{"compound": "AuPdSn", "space_group": "Imm2", "method": "DFT-PBEsol", "volume [Å³ per atom]": 19}
{"compound": "La2PtCu", "space_group": "Amm2", "system": "-2.4% biaxial strain parallel to (100)", "method": "DFT-HSE06", "density of states within about 0.2 eV of the Fermi level [states/eV per atom]": 0.729, "mean Fermi velocity [10⁵ m/s]": 4.417, "energy relative to the unstrained cell [meV/atom]": 6.766, "mean in-plane stress, positive in tension [GPa]": -1.941}